First-principles data

With PBEsol+DMFT, we obtain for Ni6Au2Sn4BiSb in P1 a calculated band gap E_g of 0.00 eV.
With DFT (r2SCAN), we obtain for Hf1 Mg1 Te2 in P6₃/mmc, #194 an E_f of -0.77 eV/atom.
With LDA+SOC, we obtain for F2 Ga1 Mo1 O1 in P4/mmm, #123 a N(E) within ~0.2 eV of E_F of 0.623 states/eV per atom.
With PET-MAD-S 1.6 (machine-learned potential), we obtain for F6 Hf1 Na2 in P3̄1m, #162 a bulk elastic modulus of 49 GPa.
With OFR2, we obtain for Al1 Mn1 in P4/mmm, #123 a N(E) within ~0.2 eV of E_F of 0.499 states/eV per atom, a Fermi velocity averaged over the Fermi surface of 4.943 10⁵ m/s, a spin polarization ratio near the Fermi energy of -36.66 % and a maximum spin magnetic moment on a single atom of 2.468 Bohr magnetons. In the lab, Al1 Mn1 (τ, P4/mmm) shows an ordered moment of 1.94 μB (for Mn).
With hybrid DFT (HSE06), we obtain for Cs2 Mg1 Si1 in Cmcm, #63 an E_f of 0.07 eV/atom.
With hybrid DFT (HSE06), we obtain for Ba2 Mg2 Sb3 in C2/m, #12 (uniaxially strained by +0.5% along [001]) a distance from Mg to its farthest first-shell neighbor of 3.021 Å and a mean strain normal to the load axis of -0.108 %.
With HSE12, we obtain for Ac1 Li2 Na1 P2 in P3̄m1, #164 (uniaxially strained by -0.8% along [0001]) an optical absorption threshold at 10 per micron of 2.316 eV, a reflectance at 589 nm of 30.27 %, a refractive index n (λ = 589 nm) of 3.443, a 589 nm extinction coefficient of 0.088, a refractive index n (λ = 193 nm) of 2.221 and a 193 nm extinction coefficient of 2.439.
With PBEsol+DMFT, we obtain for D019 Fe3Ge in P63/mmc a maximum dynamically screened moment of a d shell in the paramagnetic state of 1.332 Bohr magnetons, a maximum short-time (τ = 0) d-shell moment of 2.114 Bohr magnetons and a quasiparticle mass enhancement of 3.350.
Calculations on wurtzite ZnPo (+3% (0001) biaxial strain) with r2SCAN+SOC (remark: doubtful: the gap is so narrow that the bands may be crossed or inverted) yield a calculated minimum direct band gap of 0.051 eV.
Calculations on Al1 Co1 Pt1 in P6₃/mmc, #194 with DFT-PBEsol yield an E_f of -0.50 eV/atom.
Calculations on InAl3B2N6 in P3m1 (at 10 GPa) with HSE06@PBE yield a calculated band gap E_g of 2.26 eV.
With hybrid DFT (HSE06), we obtain for Cs3 H3 Mo1 O3 in R3, #146 (uniaxial strain ∥ [11̄00]: +2%, transverse dimensions constant) a calculated band gap E_g of 4.06 eV.
With DFT-PBEsol, we obtain for Rb2TlScCl6 in P4/mmm an E_f of -1.72 eV/atom.
Calculations on ZrW2TiC4 in C2/m with DFT-PBEsol yield an E_f of -0.49 eV/atom.
Calculations on Ag2 Ge1 Hg1 Se2 Te2 in P1, #1 with ωB97X yield a calculated band gap E_g of 4.39 eV.